Compound, Case, Method, Remark, Result
short-circuited V(001)/PbZr0.5Ti0.5O3(001)/V(001) capacitor with a tetragonal P4mm film, "16 cation planes thick, ending in (Zr,Ti)O2 below and PbO above, ordered alloy, bcc V strained to fit the film, single domain, polarized away from the top interface, planes counted from the interface that the polarization points away from", r2SCAN+rVV10, not checked against measurements; the electrode is strained by up to 5.3%; an interface reacted, out-of-plane component of the cation–anion relative polar displacement for cation layer 7 0.40 angstrom; out-of-plane component of the cation–anion relative polar displacement for cation layer 8 0.30 angstrom; out-of-plane component of the cation–anion relative polar displacement for cation layer 9 0.40 angstrom; out-of-plane component of the cation–anion relative polar displacement for cation layer 10 0.30 angstrom; out-of-plane component of the cation–anion relative polar displacement for cation layer 11 0.40 angstrom; out-of-plane component of the cation–anion relative polar displacement for cation layer 12 0.30 angstrom
short-circuited TaC(111)/wz-ZnO(0001)/TaC(111) heterostructure with each electrode terminated by its Ta plane, "8 cation planes thick, rock-salt TaC strained to fit the film, single domain, planes counted from the interface that the polarization points away from", r2SCAN+rVV10, not checked against measurements; an interface reacted, out-of-plane component of the cation–anion relative polar displacement for cation layer 7 0.75 angstrom; out-of-plane component of the cation–anion relative polar displacement for cation layer 8 -2.00 angstrom
short-circuited Pt(001)/PbZr0.5Ti0.5O3(001)/Pt(001) capacitor with a tetragonal P4mm film, "16 cation planes thick, ending in (Zr,Ti)O2 below and PbO above, ordered alloy, fcc Pt strained to fit the film, abrupt single-domain model, polarized toward the top interface, planes counted from the interface that the polarization points away from", r2SCAN+rVV10, not checked against measurements, out-of-plane component of the cation–anion relative polar displacement for cation layer 7 0.35 angstrom; out-of-plane component of the cation–anion relative polar displacement for cation layer 8 0.47 angstrom; out-of-plane component of the cation–anion relative polar displacement for cation layer 9 0.35 angstrom; out-of-plane component of the cation–anion relative polar displacement for cation layer 10 0.47 angstrom; out-of-plane component of the cation–anion relative polar displacement for cation layer 11 0.35 angstrom; out-of-plane component of the cation–anion relative polar displacement for cation layer 12 0.47 angstrom
short-circuited TaC(111)/wz-Al0.75Y0.25N(0001)/TaC(111) heterostructure with each electrode terminated by its C plane, "8 cation planes thick, ordered alloy with zigzag chains of the rarer cation, rock-salt TaC strained to fit the film, abrupt single-domain model, planes counted from the interface that the polarization points away from", r2SCAN+rVV10, not checked against measurements; the electrode is strained by up to 6.2%, out-of-plane component of the cation–anion relative polar displacement for cation layer 7 0.58 angstrom; out-of-plane component of the cation–anion relative polar displacement for cation layer 8 0.61 angstrom
(001)-oriented SrRuO3/P4mm-PbTiO3/SrRuO3 heterostructure with SrO-terminated electrodes under short-circuit boundary conditions, "17 cation planes thick, ending in TiO2, cubic perovskite SrRuO3 strained to fit the film, abrupt single-domain model, with Nb in place of all the outermost cations at its top interface, polarized away from the top interface, planes counted from the interface that the polarization points away from", r2SCAN+rVV10, not checked against measurements, out-of-plane component of the cation–anion relative polar displacement for cation layer 7 0.31 angstrom; out-of-plane component of the cation–anion relative polar displacement for cation layer 8 0.41 angstrom; out-of-plane component of the cation–anion relative polar displacement for cation layer 9 0.31 angstrom; out-of-plane component of the cation–anion relative polar displacement for cation layer 10 0.41 angstrom; out-of-plane component of the cation–anion relative polar displacement for cation layer 11 0.30 angstrom; out-of-plane component of the cation–anion relative polar displacement for cation layer 12 0.40 angstrom
(0001)-oriented wurtzite Zn0.67Mg0.33O between shorted (111)-oriented copper electrodes, "8 cation planes thick, ordered alloy with zigzag chains of the rarer cation, fcc Cu strained to fit the film, abrupt single-domain model, planes counted from the interface that the polarization points away from", r2SCAN+rVV10, not checked against measurements, out-of-plane component of the cation–anion relative polar displacement for cation layer 7 0.62 angstrom; out-of-plane component of the cation–anion relative polar displacement for cation layer 8 0.68 angstrom
a shorted capacitor of wurtzite AlN (0001) between MoSi2(110) electrodes, "8 cation planes thick, tetragonal MoSi2 strained to fit the film, abrupt single-domain model, polarized from bottom to top, with one N vacancy in the outermost layer at the top interface, one per 75 Å², neutral cell, planes counted from the interface that the polarization points away from", r2SCAN+rVV10, not checked against measurements; an electrode reconstructed, out-of-plane component of the cation–anion relative polar displacement for cation layer 7 0.59 angstrom; out-of-plane component of the cation–anion relative polar displacement for cation layer 8 0.65 angstrom
(0001)-oriented wurtzite AlN between shorted (111)-oriented platinum electrodes, "8 cation planes thick, fcc Pt strained to fit the film, abrupt single-domain model, with 1 N removed and 1 O added for each outermost cation at its top interface, polarized toward the top interface, planes counted from the interface that the polarization points away from", r2SCAN+rVV10, not checked against measurements; an electrode reconstructed, out-of-plane component of the cation–anion relative polar displacement for cation layer 7 0.53 angstrom